DFT (r2SCAN) gives YCrO4F (C2/m) a maximum polar-mode LO frequency ω_LO of 1080 cm^-1.